Calculated properties

Within ωB97M-V/C-PCM//B3LYP-D4 with no outer waters, the formation of [Au(C10H13N2O8)(OH)]⁻ and 3 H2O from aqueous [Au(H2O)4]³⁺ and C10H12N2O8⁴⁻ (ligand, in any protonation state: ethylenediaminetetraacetate) (remark: the same calculation in ωB97M-V/SMD missed its lab check) is found to have a log₁₀ K_bind (25 °C) of 117.1.
[Ru(C5H7O2)(H2O)4]²⁺ + C5H7O2⁻ = [Ru(C5H7O2)2(H2O)2]⁺ + 2 H2O (aqueous) (ligand, in any protonation state: acetylacetonate) was studied in ωB97M-V/SMD//B3LYP-D4 with no outer waters (remark: this method missed its lab check; the method's mean absolute error on like measurements is 9.3 log units), where its log₁₀ K_bind (25 °C) equals 23.7 and its standard-state reaction Gibbs free energy (25 °C) equals -135.5 kJ/mol.
the reaction [Mn(C6H4O2)(H2O)4] + C6H4O2²⁻ ⇌ [Mn(C6H4O2)2(H2O)]²⁻ + 3 H2O in aqueous solution (ligand, in any protonation state: catecholate) was studied in ωB97M-V/SMD//B3LYP-D4 with 12 explicit outer waters (remark: this method missed its lab check; the method's mean absolute error on like measurements is 2.5 log units), where its log₁₀ K_bind (25 °C) equals 7.5 and its standard-state reaction Gibbs free energy (25 °C) equals -43.0 kJ/mol.
Within r2SCAN-D4/SMD//B3LYP-D4 with 12 explicit outer waters, the inner-sphere complexation of [Ru(H2O)6]²⁺ with Br⁻ in water to give [RuBr(H2O)5]⁺ and H2O (remark: the same calculation in ωB97M-V/SMD missed its lab check; the method's mean absolute error on like measurements is 2.9 log units; a structure keeps a stray imaginary mode) is found to have a log₁₀ K_bind (25 °C) of 1.5.
the displacement of H2O from [Bi(NH3)3(H2O)5]³⁺ by NH3 to form [Bi(NH3)4(H2O)4]³⁺ in aqueous solution was studied in PBE0-D3(BJ)/SMD//B3LYP-D4 with 12 explicit outer waters (remark: the same calculation in ωB97M-V/SMD missed its lab check; the method's mean absolute error on like measurements is 3.3 log units), where its log₁₀ K_bind (25 °C) equals 5.7.
the reaction [In(H2PO4)2(H2O)4]⁺ + H2PO4⁻ ⇌ [In(H2PO4)3(H2O)3] + H2O in water (ligand, in any protonation state: phosphate) was studied in ωB97M-V/SMD//B3LYP-D4 with no outer waters (remark: this method missed its lab check; the method's mean absolute error on like measurements is 9.3 log units), where its log₁₀ K_bind (25 °C) equals 9.5 and its standard-state reaction Gibbs free energy (25 °C) equals -54.2 kJ/mol.
the ligand exchange reaction [Mo(H2O)6]³⁺ + H3SiO4⁻ → [Mo(H3SiO4)(H2O)5]²⁺ + H2O in water (ligand, in any protonation state: silicate) was studied in ωB97M-V/SMD//B3LYP-D4 with 12 explicit outer waters (remark: this method missed its lab check; the method's mean absolute error on like measurements is 2.5 log units), where its log₁₀ K_bind (25 °C) equals 6.3 and its standard-state reaction Gibbs free energy (25 °C) equals -36.0 kJ/mol.
Within r2SCAN-D4/SMD//B3LYP-D4 with 12 explicit outer waters, the ligand exchange reaction [Ce(H2O)8]³⁺ + NO3⁻ → [Ce(NO3)(H2O)7]²⁺ + H2O in water (ligand, in any protonation state: nitrate) (remark: the same calculation in ωB97M-V/SMD missed its lab check; the method's mean absolute error on like measurements is 2.9 log units; Ce's f orbital was held fixed, which can move it by several kJ/mol) is found to have a log₁₀ K_bind (25 °C) of 5.0.
the complex formation equilibrium [Rh(H2O)6]³⁺ + C3H2O4²⁻ ⇄ [Rh(C3H2O4)(H2O)4]⁺ + 2 H2O in aqueous medium (ligand, in any protonation state: malonate) was studied in ωB97M-V/C-PCM//B3LYP-D4 with no outer waters (remark: the same calculation in ωB97M-V/SMD missed its lab check), where its log₁₀ K_bind (25 °C) equals 43.1.
Within DLPNO-CCSD(T)/CBS//B3LYP-D4 plus ωB97M-V/SMD solvation with no outer waters, the reaction [Ru(C2H4NO2)(H2O)4]⁺ + C2H4NO2⁻ ⇌ [Ru(C2H4NO2)2(H2O)2] + 2 H2O in aqueous solution (ligand, in any protonation state: glycinate) (remark: the same calculation in ωB97M-V/SMD missed its lab check; the method's mean absolute error on like measurements is 9.5 log units) is found to have a log₁₀ K_bind (25 °C) of 17.2.
Within r2SCAN-D4/SMD//B3LYP-D4 with 12 explicit outer waters, [Fe(C5H7O2)(H2O)4]²⁺ + C5H7O2⁻ = [Fe(C5H7O2)2(H2O)2]⁺ + 2 H2O (aqueous) (ligand, in any protonation state: acetylacetonate) (remark: the same calculation in ωB97M-V/SMD missed its lab check; the method's mean absolute error on like measurements is 2.9 log units) is found to have a log₁₀ K_bind (25 °C) of 11.3.
the complexation reaction [Cu(CN)(H2O)3] + CN⁻ → [Cu(CN)2(H2O)2]⁻ + H2O in water (ligand, in any protonation state: cyanide) was studied in ωB97M-V/SMD//B3LYP-D4 with 12 explicit outer waters (remark: this method missed its lab check; the method's mean absolute error on like measurements is 2.5 log units), where its log₁₀ K_bind (25 °C) equals 12.0 and its standard-state reaction Gibbs free energy (25 °C) equals -68.7 kJ/mol.
Within r2SCAN-D4/SMD//B3LYP-D4 with no outer waters, the aqueous equilibrium [HfCl3(H2O)4]⁺ + Cl⁻ ⇌ [HfCl4(H2O)2] + 2 H2O (remark: the same calculation in ωB97M-V/SMD missed its lab check; the method's mean absolute error on like measurements is 10.1 log units) is found to have a log₁₀ K_bind (25 °C) of 9.8.
Within ωB97M-V/SMD//B3LYP-D4 with 12 explicit outer waters, the aqueous equilibrium [Ce(C2H4O2)(OH)(H2O)7]³⁺ + C2H3O2⁻ ⇌ [Ce(C2H3O2)2(H2O)6]²⁺ + 2 H2O (ligand, in any protonation state: acetate) (remark: this method missed its lab check; the method's mean absolute error on like measurements is 2.5 log units) is found to have a log₁₀ K_bind (25 °C) of 5.8 and a standard-state reaction Gibbs free energy (25 °C) of -32.9 kJ/mol.
the aqueous equilibrium [In(C3H4N2)2(H2O)4]³⁺ + C3H4N2 ⇌ [In(C3H4N2)3(H2O)3]³⁺ + H2O (ligand, in any protonation state: imidazole) was studied in PBE0-D3(BJ)/SMD//B3LYP-D4 with no outer waters (remark: the same calculation in ωB97M-V/SMD missed its lab check; the method's mean absolute error on like measurements is 10.0 log units), where its log₁₀ K_bind (25 °C) equals 5.8.